r2SCAN+rVV10//rev-vdW-DF2 predicts that the reaction Rh(EtCp)(chd)* → Rh(EtCp)* + chd* on Rh(211) precovered with 7.9 O per nm² (1.78 nm² cell, chd: 1,3-cyclohexadiene) (remark: the same calculation in rev-vdW-DF2 missed its lab check on clean surfaces' barriers; the layer rearranges into a higher form than its reference, and a lower one may exist; an adsorbate's ring lies on the surface, and has nearly left its metal; the slab's lower magnetic state isn't used) has an activation barrier from the adsorbed reactant of 0.18 eV.
HSE06 predicts that the Ga–Sn complex (Ga_Si–Sn_Si) in diamond cubic Si in Fd-3m, #227 (in its lowest form at each charge) (remark: the pair may not be bound) has a relaxation volume (charge -1, Fermi level at the valence band top) of 14.5 Å³, a relaxation volume (charge -1, Fermi level at the conduction band bottom) of 17.4 Å³, a slope of the formation energy with tensile biaxial strain in the (001) plane (charge -1, Fermi level at the valence band top) of -112 meV/%, a slope of the formation energy with tensile strain under uniaxial stress along [110] (charge -1, Fermi level at the valence band top, minimum over orientations) of -54 meV/% and a slope of the formation energy with tensile strain under uniaxial stress along [110] (charge -1, Fermi level at the valence band top, maximum over orientations) of -50 meV/%.
r2SCAN gives a freestanding 2.97-nm-thick (111)-oriented thin film of TaC in Fm-3m, #225 (23 atomic layers, both faces Ta-terminated, 300 K, current along [1-21]) (remark: not checked against measurements) a ballistic conductance per width of 19.0 G₀/nm, a ballistic conductance per cross-sectional area of 0.497 ×10¹⁵ S/m², a ratio to the bulk's ballistic conductance per area of 0.449 and a ratio to the bulk's conductivity (at the same constant relaxation time) of 0.298.
RPBE ΔSCF on r2SCAN+rVV10 geometries gives a C atom (in CH3In; bonded to 3 H and In) of reacted InMe3 (split into CH3In (on Pd) and 2 × CH3 (on Pd)) on bare Pd(111) (coverage 0.95 per nm²) (remark: its lab check passed, but had no case like this; other products may be lower; a charge-transfer final state, so the main line may lie higher) a core-level C 1s binding energy (from the Fermi level, calibrated to one measured line) of 283.66 eV.
transition-state theory with Eckart tunneling on ωB97M-V//ωB97X-D3(BJ) gives Cu(iPr-amd) + OH → Cu(CH3CH(CH3)NC(CH2)NCH(CH3)CH3) + H2O in the gas phase (iPr-amd: N,N'-diisopropylacetamidinate) (remark: not checked against measurements; overstated, as the saddle lies below the reactants; the pair may be trapped as a complex) a log10 of the reaction probability per collision (200 °C, high-pressure limit) of 0.0, a log10 of the reaction probability per collision (300 °C, high-pressure limit) of -0.3 and a log10 of the reaction probability per collision (400 °C, high-pressure limit) of -0.8.
PBEsol on HSE06 geometries predicts that the P–Sc complex (P_C–Sc_Si) in 4H-SiC (4H polytype, charge +1, spin 1/2, on the quasi-cubic site of C and the quasi-cubic site of Si, about Cs symmetry, nucleus: C with 3 Si at 1.83 to 1.85 Å and 1 Sc at 2.07 Å, 3.68 Å from the atom with the most spin, mean of 2 alike) has a net spin on the atom (in its Voronoi cell) of 0.032 electrons.
rev-vdW-DF2 predicts that outward diffusion of N at the Si/Ti-terminated TiSi(210) surface (axes b < c < a, the most weakly bound atom of an adsorbed layer of 5.1 N atoms/nm² (5 per cell), with the others left on the surface, from its most stable site up to 2.15 Å deep to that on the surface) (remark: not checked against measurements) has an overall barrier (without zero-point energy) of 0.85 eV, a zero-point correction to the barrier of -0.02 eV and a rate prefactor (300 °C) of 6.8e+12 s⁻¹.
HSE06 ΔSCF on r2SCAN geometries gives an O atom (neighbours Ga at 1.87 Å (which has 4 O), Ga at 1.91 Å (5 O), Zn at 2.02 Å (4 O)) in amorphous In-Ga-Zn-O (In:Ga:Zn = 1:1:4) (defect-free, quenched sample 6) (remark: not checked against measurements; a learned potential made the glass) a core-level O 1s binding-energy shift (relative to its element's mean in the defect-free film) of 0.40 eV.
r2SCAN on HSE06 geometries predicts that Ni incorporated on the Al sublattice (Ni_Al) in alpha-Al2O3 (charge 0, spin 1/2, about C1 symmetry, nucleus: O with 3 Al at 1.84 to 1.94 Å and 1 Ni at 1.94 Å, 1.94 Å from the atom with the most spin) (remark: in a test radical the isotropic part was over 25% off the all-electron value) has an isotropic ¹⁷O hyperfine coupling a of -39.1 MHz and an axial ¹⁷O hyperfine coupling b (A∥ = a + 2b) of -8.67 MHz.
PBEsol (partly with r2SCAN force constants) + T-matrix and Boltzmann transport predicts that K on Zn's site in wurtzite ZnO in P63mc (charge -1, no free-carrier scattering, 1e20 defects/cm³) (remark: the same calculation in r2SCAN missed its lab check on dopants that give free carriers; the longest shear waves are probably too slow) has a mean phonon-defect scattering rate from the mass change alone (0.5 THz) of 0.0020 ns⁻¹ and a mean phonon-defect scattering rate from the mass change alone (1 THz) of 0.030 ns⁻¹.
HSE06 on r2SCAN+rVV10 geometries gives AlN (wurtzite), Ca content 8.33% and Zr content 8.33% of cation sites ((0001) film at -2% biaxial strain, one quasi-random Al40Ca4Zr4N48 cell, lowest unconstrained path found for polarization reversal in 48 formula units) (remark: not checked against measurements) a switching barrier of 75.2 meV per formula unit.
r2SCAN+rVV10 predicts that the Au(111) surface carrying 4.6 adsorbed chlorine atoms per nm², with no termination before adsorption (0.87 nm² cell) has a mean Bader charge (added Cl bonded to 3 Au, in an fcc hollow) of -0.41 e and a mean Cl-Au bond length (added Cl bonded to 3 Au, in an fcc hollow) of 2.647 Å.
HSE06 on r2SCAN geometries gives As-site Si at the As core of the 90° Lomer dislocation in GaAs in F-43m, #216 (Burgers vector 1/2⟨110⟩, line along ⟨110⟩, glide plane (001), core structure: 5/7 ring, one defect per 16.0 Å of line) (remark: the same calculation in r2SCAN missed its lab check in Si; includes the potential of a charged line, which depends on the cell; the crystal between the cell's cores is strongly sheared) a binding energy to the dislocation (positive if they attract, charge -1) of 0.83 eV.
harmonic transition-state theory on optB88-vdW//rev-vdW-DF2 predicts that the reaction Ni(CH2CHCH2)(Cp)* → Ni(cyclo[CCHCHCHCH])(CH2CHCH2)* + H* on Ni/Si-terminated NiSi(111) precovered with 3.5 CH3 per nm² (1.16 nm² cell) (remark: the same calculation in rev-vdW-DF2 missed its lab check on clean surfaces' barriers; the layer rearranges into a higher form than its reference, and a lower one may exist; the barrier may be far too high, as the path may not begin at the reactant's lowest pose; may be too fast, as any rise to the separated fragments isn't counted) has a log10 of the forward rate constant in s⁻¹ (200 °C) of 1.2, a log10 of the forward rate constant in s⁻¹ (300 °C) of 3.3 and a log10 of the forward rate constant in s⁻¹ (400 °C) of 4.7.
PBEsol predicts that polar Pca2₁ HfO2 containing Er on 6.25% of cation sites together with compensating O-site vacancies on 1.56% of O sites ((111) film at -2% biaxial strain, one quasi-random Hf30Er2O63 cell, uniform polarization reversal with the polar and spacer layers swapping roles) (remark: not checked against measurements) has a switching barrier of 56.2 meV per formula unit, an energy of the reversed state relative to the start, with the dopants left in place of 17.5 meV per formula unit and a spontaneous polarization (half the charge switched along c) of 53.7 μC/cm².
r2SCAN+rVV10 on rescaled r2SCAN geometries gives Cl in an interstitial position (Cl_i) in MoP in P-6m2, #187 (under 1 bar each of HCl and H2, if no compound forms) (remark: not checked against measurements) a log10 of the solubility in Cl atoms per host atom (100 °C) of -104.1, a log10 of the solubility in Cl atoms per host atom (400 °C) of -60.3 and a log10 of the solubility in Cl atoms per host atom (800 °C) of -39.9.